- Zr$_6$Zn$_2$AlIn$_3$ (I4mm), constrained to the Ti$_6$Zn$_2$AlIn$_3$ lattice: r²SCAN density of states within about 0.4 eV of the Fermi level 0.563 states/eV per atom
- TaNbCo6Al4 (I4/mmm), -1.5% biaxial strain in the (001) plane: r²SCAN density of states within about 0.4 eV of the Fermi level 0.459 states/eV per atom, energy relative to the unstrained cell 6.781 meV/atom, mean in-plane stress, positive in tension -5.922 GPa
- NiIn (P6$_3$/mmc): BLYP density of states within about 0.4 eV of the Fermi level 0.547 states/eV per atom
- K2AuCl4 (P4/mmm): HSE06 (remark: doubtful: a missing or small moment may come from starting with too little spin, or none) density of states within about 0.4 eV of the Fermi level 0.328 states/eV per atom
- Hf$_3$P$_4$ (I-43d): MS1 density of states within about 0.4 eV of the Fermi level 0.154 states/eV per atom
- Nb$_2$VBi (P4/mmm): GGA-PBEsol density of states within about 0.4 eV of the Fermi level 0.760 states/eV per atom, highest zone-centre vibration of the computed cell 256.6 cm⁻¹
- GeSn2 (P3m1), +3% uniaxial strain along [0001]: r²SCAN density of states within about 0.4 eV of the Fermi level 0.130 states/eV per atom, energy relative to the unstrained cell 7.457 meV/atom, uniaxial stress, positive in tension 2.523 GPa
- Sr3FeCu2O6 (C2/m), on the lattice of Ca3FeCu2O6: r²SCAN density of states within about 0.4 eV of the Fermi level 0.129 states/eV per atom, spin polarisation near the Fermi level -18.83 %, largest spin moment on one atom 2.705 μB
- AgCuTl$_2$Se$_4$ (I-42m): LDA density of states within about 0.4 eV of the Fermi level 0.204 states/eV per atom, highest zone-centre vibration of the computed cell 209.5 cm⁻¹
- ZrSc$_2$Fe$_3$Pt$_6$ (C2/m): r²SCAN density of states within about 0.4 eV of the Fermi level 0.420 states/eV per atom, spin polarisation near the Fermi level -68.71 %, highest zone-centre vibration of the computed cell 263.4 cm⁻¹, largest spin moment on one atom 2.889 μB, energy of mixing from ScFePt2 and ZrFePt2 in the P4/mmm structure -9.955 meV/atom
- Hf$_2$AlN (C2/m): HISS density of states within about 0.4 eV of the Fermi level 0.290 states/eV per atom
- TiRhNi$_2$ (P4/mmm): r²SCAN density of states within about 0.4 eV of the Fermi level 0.516 states/eV per atom, spin polarisation near the Fermi level -47.53 %, highest zone-centre vibration of the computed cell 279.7 cm⁻¹, largest spin moment on one atom 0.406 μB
- Ti$_3$Ta$_2$NbC$_6$ (P-3m1): HSE06 density of states within about 0.4 eV of the Fermi level 0.241 states/eV per atom
- Ta2Nb2Mo3Pt (Pmmm): HSE06 density of states within about 0.4 eV of the Fermi level 0.469 states/eV per atom, highest zone-centre vibration of the computed cell 258.7 cm⁻¹, energy of mixing from Nb4Mo3Pt and Ta4Mo3Pt in the Pmmm structure 0.801 meV/atom
- Cd2GeSn3Se6 (C2/m): HSE06 density of states within about 0.4 eV of the Fermi level 0.102 states/eV per atom
- Mn$_2$Au$_3$Cu (P4/mmm): LDA density of states within about 0.4 eV of the Fermi level 0.629 states/eV per atom, largest spin moment on one atom 3.531 μB
- YZrIr$_2$Ga (F222): GGA-PBEsol density of states within about 0.4 eV of the Fermi level 0.678 states/eV per atom, highest zone-centre vibration of the computed cell 267.8 cm⁻¹
- TaIr$_3$Al$_2$ (P4/mmm): HSE06 density of states within about 0.4 eV of the Fermi level 0.243 states/eV per atom
- WInO$_4$ (P2$_1$/c), -1.2% axial strain in the [100] direction: HSE06 density of states within about 0.4 eV of the Fermi level 0.315 states/eV per atom, energy relative to the unstrained cell 0.815 meV/atom, uniaxial stress, positive in tension -1.813 GPa
- FeIr3 (P63/mmc): HSE06 (remark: not the ground state) density of states within about 0.4 eV of the Fermi level 0.626 states/eV per atom, spin polarisation near the Fermi level 13.56 %, highest zone-centre vibration of the computed cell 217.6 cm⁻¹, largest spin moment on one atom 3.570 μB
- GdCoGe$_3$ (Fmm2): r²SCAN density of states within about 0.4 eV of the Fermi level 0.319 states/eV per atom, spin polarisation near the Fermi level -1.49 %, highest zone-centre vibration of the computed cell 315.0 cm⁻¹, largest spin moment on one atom 7.075 μB
- TiV2Mn (Immm): WC density of states within about 0.4 eV of the Fermi level 1.041 states/eV per atom
- AuPt$_2$ (C2/m): r²SCAN density of states within about 0.4 eV of the Fermi level 1.147 states/eV per atom
- Sr$_3$Ca$_3$Pt$_3$Ag$_2$Au (C2), +2.4% biaxial strain parallel to (100), zero out-of-plane strain: r²SCAN density of states within about 0.4 eV of the Fermi level 0.388 states/eV per atom, energy relative to the unstrained cell 10.73 meV/atom, mean in-plane stress, positive in tension 2.545 GPa